Calculated properties

crystal & symmetry & theory & result \\
\hline
K3(H2SO4)(HSO4)3 & P1 & r²SCAN & net spin moment 0.00 μB per atom \\
CsBeAuS₂ & #67 & HSEsol & E_f -0.97 eV atom⁻¹ \\
Cs₂TlScF₆ & #225 & r2SCAN0 & net spin moment 0.00 μB per atom \\
CoBeSi & Pnma & r²SCAN & E_f -0.12 eV atom⁻¹ \\
MnGa₂ & #65 & r2SCAN+rVV10 & V/N 14.9 Å³ per atom \\
AlCrS₃ & #5 & PBE & mass density 3.27 g/cm^3; E_compound − E_competing phases 127 meV per atom; cohesive energy 4.12 eV atom⁻¹ \\
Nb₄Ni₅Ga₄ & #215 & PBE & V/N 15.2 Å³ per atom \\
MoIBr₃ & #10 & r2SCAN+rVV10 & mass density 4.63 g/cm^3; E_compound − E_competing phases 46 meV per atom; cohesive energy 2.95 eV atom⁻¹ \\